clean Co(0001) surface, O atom (in C5MoO5; bonded to C, and to Co of the surface; one of 2 alike) of the adsorbed product of the step Mo(CO)6 → Mo(CO)5* + CO*, adsorbed at a surface density of 1.19 × 10¹⁴ per cm² by r2SCAN+rVV10 (remark: the product may have lower forms) → O–C bond length 1.22 Å, O–Co bond length to the surface 2.07 Å, height relative to the topmost heavy atom of the surface before adsorption 2.1 Å